Simulation summary

Task: estimate the r2SCAN result for As1 B2 Ga2 N2 Sb1 (#6).
Answer: density 5.828 g/cc, average nearest-neighbor distance ⟨dNN⟩ 1.824 angstrom, length of lattice vector a 5.591 angstrom, unit-cell parameter b 3.383 angstrom, lattice parameter c 5.810 angstrom and lattice angle β of the conventional cell 90.62 deg

Q: What does PBEsol give for Al3 As6 Ga2 In1 (#1)?
A: The density is 4.572 g/cc, the average nearest-neighbor distance ⟨dNN⟩ is 2.469 angstrom, the length of lattice vector a is 7.040 angstrom, the unit-cell parameter b is 7.040 angstrom, the lattice parameter c is 7.041 angstrom and the average nearest-neighbor distance around In (CN = 4) is 2.606 angstrom.